DFT results

HSE06-D3(BJ)//r2SCAN+rVV10 gives the etch step (*O)3Si(OH) + H2O(g) → (*O)2Si(OH)2 + *OH (H2O breaking the Si-O back bond) on α-SiO$_{2}$ (quartz) (10$\bar{1}$0) with 7.6 vicinal Si–OH per nm² (1.31 nm² cell) (remark: not checked against measurements) an adsorption energy E$_{ads}$ before reaction (negative = exothermic) of -0.63 eV, a ΔE$_{rxn}$ from isolated reactants to product of 0.15 eV and a reaction energy at the most favourable site found (product relative to separated reactants) of -0.02 eV.
HSE06-D3(BJ)//r2SCAN+rVV10 with a ωB97M-V cluster correction predicts that the etch step (*Si)3SiCl + H2O(g) → (*Si)3Si(OH) + HCl(g) (H2O replacing Cl) on Cl-Si(111) surface with each top Si atom singly terminated (1.15 nm² cell) (remark: not checked against measurements) has an adsorption energy E$_{ads}$ before reaction (negative = exothermic) of -0.11 eV, a net energy change from isolated reactants to isolated products of 0.15 eV, a ΔE$_{rxn}$ from isolated reactants to adsorbed products (before desorption) of -0.10 eV and a desorption energy E$_{des}$ of the volatile product of 0.25 eV.
rev-vdW-DF2//r2SCAN+rVV10 gives the reaction N-H* + TiF4 → N-TiF3* + HF (first ligand exchange) on (0001)-oriented beta-Si$_{3}$N$_{4}$ with surface concentrations of 6.0 NH$_{2}$/nm2 and 6.0 NH/nm2 (1.50 nm² cell) (remark: not checked against measurements) an adsorption energy E$_{ads}$ of the reactant (negative = exothermic) of -1.01 eV, a net energy change from isolated reactants to isolated products of 0.46 eV, a ΔE$_{rxn}$ (separated reactants → separated products, best site found) of 0.49 eV, an E(adsorbed products before desorption) − E(separated reactants) of 0.28 eV and a desorption energy of the gaseous byproduct of 0.18 eV.
rev-vdW-DF2//r2SCAN+rVV10 gives the reaction O-AlMeCl* + O → O-AlCl(CH2)* + OH (hydrogen abstraction by a radical; following O-H* + AlMe2Cl → O-AlMeCl* + CH4; the grafted Al is bonded to one O and two OH of the surface) on hydroxylated α-Al2O3(0001), with 15.3 bridging OH per nm² (1.37 nm² cell) (remark: not checked against measurements; no other adsorption site was searched) an adsorption energy E$_{ads}$ of the reactant (negative = exothermic) of -0.75 eV.